Calculated properties

| Formula | Symmetry | Case | Theory | Remark | Result |
|---|---|---|---|---|---|
| amorphous SiOCN network in which 11% of the atoms are hydrogen (simulation cell Si40O40N18C10H14) | - | reaction Si-C + H2S → Si-SH + H-C of one molecule with one Si-C bond, at one 1.88 Å bond picked as typical, with the attacked Si bonded to 2 O, 1 N and 1 C, and the leaving C to 4 Si at angles of 105°, 111° and 122° to the bond | r2SCAN+rVV10 | barely checked against measurements; the glass is a bond-switching model; probably about 0.2 eV too low, to judge by coupled cluster on molecules | barrier height ΔE‡ relative to the infinitely separated molecule and glass 2.41 eV; energy barrier relative to the most stable pre-reaction complex at the bond 2.84 eV |
| AlN(0001) surface with three F atoms per four surface Al atoms | - | surface Al atom (bonded to 3 N, and to Cl of the adsorbate; 1.8 Å below the adsorbate-free surface's top heavy atom; one of 2 alike) beside intact adsorbed SiH2Cl2, coverage 1.00 per nm² | HSE06 ΔSCF on r2SCAN+rVV10 geometries | its lab check passed, but had no case like this; the slab has an unscreened polarization field; the slab's own field lowers the top's lines by roughly 0.55 eV against the substrate's; at best metastable, as a reacted form is lower; a bond of the surface opens | ΔE_B(Al 2p3/2) relative to the substrate line 0.40 eV |
| Hf0.5Zr0.5O2 (polar orthorhombic Pca2₁) doped with Sr on 3.12% of the cation sublattice and charge-balanced by vacancies on 1.56% of O sites | - | (001) film at +3% biaxial strain, one quasi-random Zr16Hf15SrO63 cell, uniform polarization reversal with the polar and spacer layers swapping roles | HSE06 on r2SCAN+rVV10 geometries | - | computed bandgap energy (at the transition state) 5.08 eV |
| GaN (P63mc) with Sb on 6.25% of the N sites (2.7×10²¹ cm⁻³) | - | periodic array of neutral dopants, at the undoped r2SCAN lattice, no spin-orbit coupling | r2SCAN | not checked against measurements | ratio of free-carrier concentration in the host bands to dopant concentration 0.00 |
| otherwise adsorbate-free AlAs(110) surface | - | reaction AsH2* + H* → AsH* + H2(g) (elimination from an adsorbed fragment; the group's H leaves with the other site's H, and its As atom bonds to that site) at two bonded surface atoms (Al-AsH2 and As-H), 1.36 nm² cell | HSE06-D3(BJ)//r2SCAN+rVV10 | not checked against measurements | reaction energy to the separated products 0.56 eV |
| the gas-phase ligand exchange TiH2F2 + AlH3 → TiH3F + AlH2F | - | - | r2SCAN-D4//ωB97X-D3(BJ) | not checked against measurements | ΔH of reaction at 298 K 53.4 kJ/mol |
| iridium monosilicide (IrSi) | Pnma | I_i migration, at rest I takes a site of Si and pushes that atom out, in the slowest direction, along [100] | PBEsol + harmonic transition-state theory on rescaled r2SCAN geometries and vibrations | not checked against measurements; the lowest interstitial has a host atom off its site, which may take a high barrier to reach; the small cell strains the interstitial, raising its energy; the small cell strains the saddle, raising its energy; one saddle of the network is mostly a move of host atoms, with an assumed prefactor; a lower path may have been missed; most of the impurity would be trapped at vacancies, so a measured diffusivity would be lower; reaching this path from the most stable site may cost more | log10 diffusivity (m²/s, T = 100 °C) -43.9; log10 diffusivity (m²/s, T = 400 °C) -27.4; log10 diffusivity (m²/s, T = 800 °C) -19.7; apparent activation energy of the diffusion coefficient at 400 °C 2.74 eV; common logarithm of the diffusion frequency factor D₀ in m²/s at 400 °C -6.8 |
| hydroxylated wurtzite ZnO(0001), with 5.6 bridging OH per nm² | - | Br atom (in Br3Sn; bonded to Sn, and to Zn of the surface; one of 2 alike) of the adsorbed product of the step O-H* + SnBr4 → O-SnBr3* + HBr, coverage 0.92 per nm² | PBEsol ΔSCF on r2SCAN+rVV10 geometries | its lab check passed, but had no case like this; the slab has an unscreened polarization field; the slab's own field lowers the top's lines by roughly 0.2 eV against the substrate's; the product may have lower forms | Br 3d5/2 binding energy (referenced to the vacuum level of the adsorbate-free surface, calibrated to one measured line) 72.18 eV |
| am-InGaZnO4 | - | O atom (neighbours Ga at 1.85 Å (which has 4 O), Zn at 1.99 Å (4 O), Zn at 2.00 Å (4 O), In at 2.44 Å (5 O); 1.94 Å from the defect) at an O vacancy (charge +2; the missing O was bonded to 1 In and 2 Zn; nearest metals Zn at 2.0 Å, In at 2.2 Å, Zn at 2.4 Å, Ga at 2.7 Å and Ga at 2.7 Å), 1 eV broadening, energy scale calibrated to ZnO's measured peak | r2SCAN with a full core hole | not checked against measurements; a learned potential made the glass | oxygen K-edge photoabsorption cross section at peak 1 of 2 1.10 Mb; oxygen K-edge photoabsorption cross section at peak 2 of 2 0.59 Mb |
| amorphous phase of In-Ga-Zn-O with 1:3:2 cation stoichiometry | - | O atom (bonded to 2 In and 1 Ga; 2.88 Å from the defect) at an O vacancy holding one H (charge -1; as H on metal; the missing O was bonded to 2 In, 1 Ga and 1 Zn; nearest metals Ga at 2.1 Å, In at 2.2 Å, Zn at 2.2 Å, In at 2.4 Å and Zn at 3.2 Å) | LAK on r2SCAN geometries | such values missed their lab check; a learned potential made the glass; it may ionize in a larger cell; metals trap two of the electrons, and in HSE06 such forms are almost never as stable as charge +1 | oxygen-17 quadrupolar coupling C_Q 4.91 MHz |
| SiH3Cl adsorbed on Si-terminated TaSi2(10-12) precovered with 7.9 CH3 per nm² | - | 1.53 nm² cell | rev-vdW-DF2 | this method missed its lab check on clean surfaces; the surface itself rearranges; an adsorbed state may be short-lived; it may split as it lands; the layer has a lower arrangement that the search missed | E_ad (negative = bound) -0.39 eV; E_ads − E_ads(clean surface), positive if weaker 0.57 eV |
| bixbyite Y2O3(111) with 9.3 O nm⁻² substituted by S, starting from the clean surface | - | reaction O(surface) + 1/2 S2(g) → S(surface) + 1/2 O2(g), 1.94 nm² cell | RPBE//r2SCAN+rVV10 | not checked against measurements; a rebuilt layer, which a real surface needn't reach | coverage-averaged reaction energy, 0 → this coverage 1.86 eV |
| HF + HCl attack on the B-O bond of the borosilicate glass cluster BF2-OSi(OH)3, aqueous phase | - | 3 further explicit waters, etchant at 1 mol/L, its parts already together, associative path | ωB97M-V/SMD//B3LYP-D4 | this method missed its lab check; no saddle was found, so a constrained structure stands in for it | free energy of TS1 (B–F formation with H transfer) relative to the isolated reactants at 25 °C 16.2 kJ/mol; ΔG(separated reactants → B-O cleavage TS3) at 25 °C 33.3 kJ/mol |
| tantalum hemicarbide (Ta2C) | P-3m1 | rhodium diffusion via vacancies, on Ta's site, paired with a vacancy of Ta | RPBE on r2SCAN geometries | not checked against measurements; activation energies built on it missed their lab check | E_m in the (001) plane 3.15 eV; upper limit on the migration energy for diffusion in all three dimensions 5.29 eV; highest saddle-point energy for solute jumps, relative to the most stable solute–vacancy pair 2.88 eV |
| SiH3SiH2 adsorbed on Ni-terminated δ-Ni2Si(100) (axes b < a < c) precovered with 22.9 Ni per nm² | - | 1.05 nm² cell | r2SCAN+rVV10//rev-vdW-DF2 | the same calculation in rev-vdW-DF2 missed its lab check on clean surfaces; may include the slab's own magnetism; a pose with a barely broken bond is lower; an adsorbed state may be short-lived | E_f (vs. SiH4(g), H2(g)) -2.97 eV |
| bare TiN(100) surface | - | surface Ti atom (bonded to 5 N, and to O of the adsorbate; 0.1 Å below the adsorbate-free surface's top heavy atom; one of 3 alike) beside intact adsorbed Si(nPr)(OMe)3, coverage 0.56 per nm² | r2SCAN on r2SCAN+rVV10 geometries | - | Bader effective charge of titanium in the ground state 1.89 e; Q_Bader of Ti (final state, incl. core-hole charge) 1.51 e; range of initial-state Ti 2p3/2 core-level shifts among like atoms (max − min) 0.10 eV |
| one H atom filling a single Co vacancy 0.1 Å beneath the Co/Si-terminated (100) facet of CoSi | - | H sits at the side of the vacancy, whose formation is included | BEEF-vdW on rescaled rev-vdW-DF2 geometries | the same calculation in rev-vdW-DF2 missed its lab check on pure metals | E_segr from a like site at 4.3 Å depth to this site (negative if exothermic) -1.53 eV |
| (111) CdF2 | - | reaction Cd* + 2 F* + CO(g) → Cd vacancy + CdF2(CO)(g) at a top Cd atom (originally bonded to 7 F), 1.50 nm² cell | ωB97M-V//r2SCAN+rVV10 | not checked against measurements | overall energy of reaction per atom etched 4.52 eV |
| amorphous In-Ga-O with In:Ga = 3:1 | - | O atom (bonded to 2 In and 2 Ga; 3.92 Å from the defect) at an O vacancy holding two H (charge +2; as one H on metal and a hydroxyl; the missing O was bonded to 3 In and 1 Ga; nearest metals Ga at 2.0 Å, In at 2.1 Å, In at 2.2 Å, In at 2.4 Å and In at 3.6 Å) | LAK on r2SCAN geometries | such values missed their lab check; a learned potential made the glass | oxygen-17 quadrupolar coupling C_Q 1.05 MHz |
| 16-formula-unit anatase TiO2 cell containing 1 Er_Ti and 1 F_O | - | lowest arrangement found, stress-free, space group Pm, the ideal anatase cell's axes a ≤ b | r2SCAN+rVV10 | not checked against measurements; functionals disagree on whether it's polar; includes local shifts around the defects | mean Ti polar displacement ⟨u_a⟩ 0.000 angstrom; site-averaged Ti polar displacement δ_b 0.006 angstrom; average Ti polar off-centering along c 0.020 angstrom |
| the gas-phase ligand exchange IrCl3 + SiH2Cl2 → IrHCl2 + SiHCl3 | - | - | transition-state theory with Eckart tunneling on r2SCAN-D4//ωB97X-D3(BJ) | not checked against measurements; overstated, as the saddle lies below the reactants; strong spin-orbit coupling is left out | common logarithm of the high-pressure limiting rate coefficient in cm³ molecule⁻¹ s⁻¹ at 100 °C -9.6; common logarithm of the high-pressure limiting rate coefficient in cm³ molecule⁻¹ s⁻¹ at 200 °C -9.5; common logarithm of the high-pressure limiting rate coefficient in cm³ molecule⁻¹ s⁻¹ at 300 °C -9.5; common logarithm of the high-pressure limiting rate coefficient in cm³ molecule⁻¹ s⁻¹ at 400 °C -9.5 |
| the reaction Ti(CH3)2Cp2* + H* → Ti(CH3)2(Cp)* + CpH* on Si/Ti-terminated C54-TiSi2(131) (axes a < b < c) | - | - | optB88-vdW//rev-vdW-DF2 | this method puts whole depositions too far uphill | reaction energy for separately adsorbed reactants and products -1.24 eV |
| gas-phase proton-transfer reaction BCl3 + CH3CH2OH → BCl2OCH2CH3 + HCl | - | - | transition-state theory with Eckart tunneling on ωB97M-V//ωB97X-D3(BJ) | this method missed its lab check on rates | log10 of the reaction efficiency k/k_coll at 100 °C in the high-pressure limit -7.3; log10 of the reaction efficiency k/k_coll at 200 °C in the high-pressure limit -6.9; log10 of the reaction efficiency k/k_coll at 300 °C in the high-pressure limit -6.6; log10 of the reaction efficiency k/k_coll at 400 °C in the high-pressure limit -6.3 |
| N interstitial near the SiO2/Si3N4 interface | - | 1.7 Å into the amorphous SiO2 from interface 1, bonded to 3 Si at charge +1, bonded to 2 Si at charge -3 | TASK | one site in one model; includes a wider rearrangement of the stack; the defect moves or rebonds away from this site; not converged with the cell's size; its depth differs with its charge; the same calculation in HSE06 missed its lab check | thermodynamic transition level ε(0/-1) relative to the valence band maximum of amorphous Si3N4 0.62 eV; thermodynamic transition level ε(-1/-3) relative to the valence band maximum of amorphous Si3N4 1.04 eV |